Calculated properties

| crystal | symmetry | case | functional | remark | result | measured |
|---|---|---|---|---|---|---|
| Pr2Ru3Ge5 | P4/mnc | - | PBEsol | - | f-electron excitation energy to the unoccupied bands in the Hubbard-I approximation 3.6 eV | - |
| La4MgNi | F-43m | (311) surface plane, spin-restricted | r2SCAN | - | surface energy σ 0.85 J/m2 | - |
| ordered In0.625Ga0.25Al0.125As | P-4 | (103) surface plane | r2SCAN | - | surface energy σ 0.79 J/m2 | - |
| ordered Sc0.5Ga0.5N | Pna21 | - | r2SCAN | - | shear modulus G 60 GPa; tensile modulus 160 GPa | - |
| bcc barium | - | (310) surface plane | r2SCAN | - | surface energy σ 0.36 J/m2 | - |
| AlGe2AsO8 | C2/c | - | r2SCAN+rVV10, averaged at 300 K | - | average hole effective mass 2.17 m_0 | - |
| ordered Sr0.5Ca0.5Sn3 | R-3m | neutral vacancy on the Ca sublattice (V_Ca) | r2SCAN | - | change in net spin moment caused by a single vacancy 0.00 μB | - |
| α-gallium germanium telluride | - | - | r2SCAN+rVV10 | - | mass per unit volume 5.40 g/cm³; E_hull (compound itself excluded from the hull) -3 meV atom⁻¹; cohesive energy (E_coh) 3.48 eV atom⁻¹ | density 5.46 g/cm³ (rhombohedral, calculated from lattice parameters, X-ray) |
| Rb2Zn2ThSe3S2 | Cmcm | - | HSE06 | - | calculated band gap 2.19 eV | - |
| LaCu15Zn8BeGe7S32 | P1 | - | B3LYP | - | mass per unit volume 4.07 g/cm³; E_hull (compound itself excluded from the hull) 37 meV atom⁻¹ | - |
| PbScS2 | R-3m | (10-14) surface plane | r2SCAN | perhaps lowered by a distortion | surface energy σ 0.31 J/m2 | - |
| Zn15PtSn8O32 | C2/m | - | r2SCANh | - | enthalpy of formation -1.66 eV atom⁻¹ | - |
| Cs8HO3 | R-3m | - | r2SCAN+rVV10 | - | maximum local moment m_max 0.01 μB; saturation magnetization 0.02 T; absolute spin polarisation at the Fermi level 27 % | - |
| Ta3Ru12Ga10Ge | Amm2 | (001) surface | the study of adsorption in HSE06 (starting from r2SCAN's structures) | - | E_ads(H) from HSE06 -0.57 eV | - |
| Zr2Si | I4/mcm | (103) surface | r2SCAN | - | vacuum work function 3.59 eV | - |
| RhPdAuIn2 | Cmmm | - | r2SCAN | - | volume per atom 17.1 Å³/atom | - |
| Y7ThN8 | Fm-3m | - | r2SCAN | - | enthalpy of formation -1.94 eV atom⁻¹ | - |
| K6BaTh6F30 | R-3 | (10-11) surface plane | r2SCAN | may be polar | surface energy σ 0.59 J/m2 | - |
| niobium oxytrifluoride (NbOF3) | Imm2 | - | r2SCAN | - | calculated band gap 4.07 eV | - |
| ZnGa2AlGeN5 | P1 | - | r2SCAN | - | volume per atom 11.2 Å³/atom | - |
| Ba3V6O17(O2) | P1 | - | G₀W₀@r2SCAN (with r2SCAN's spin-orbit coupling added) | - | calculated spin-orbit-corrected G0W0 minimum direct gap 4.06 eV; calculated minimum direct gap minus fundamental gap from G0W0 with spin-orbit coupling 0.00 eV | - |
| LiMg3InTe5 | P1 | - | r2SCAN+rVV10 | - | bulk modulus B0 34 GPa | - |
| LaEuN3 | Cmcm | (201) surface plane | r2SCAN | - | surface energy σ 0.83 J/m2 | - |
| BeSe | Pmna | - | r2SCANh | - | volume per atom 17.5 Å³/atom | - |
| CoPtGe2 | Pmn21 | - | r2SCAN | - | bulk modulus B0 146 GPa | - |
| Na9Al3Sb2As4 | Ibam | - | r2SCAN+rVV10 | - | calculated band gap 1.34 eV | - |
| Li3CuHgZnSnSiS8 | P1 | - | r2SCAN | - | enthalpy of formation -0.89 eV atom⁻¹ | - |
| Tl2Ce4O11 | P21/c | - | r2SCAN | - | volume per atom 14.1 Å³/atom | - |
| LuCoP | Pnma | - | r2SCAN | - | calculated band gap 0.00 eV | - |
| Hg3ZnF4 | P21/c | - | r2SCAN+rVV10 | - | mass per unit volume 9.52 g/cm³; E_hull (compound itself excluded from the hull) 18 meV atom⁻¹; cohesive energy (E_coh) 2.59 eV atom⁻¹ | - |
| BaCoGeO | P4/nmm | - | r2SCAN+rVV10 | - | bulk modulus B0 100 GPa | - |
| TaWN | P4/nmm | - | r2SCAN+rVV10 | - | volume per atom 12.3 Å³/atom | - |